Simulation summary

Crystal, Space group, System, Theory, Energy relative to the unstrained cell [meV/atom], "Mean in-plane stress, positive in tension [GPa]"
Y2ScInN4, C2/m, +1% biaxial strain in the (100) plane, PBE, 2.954, 3.607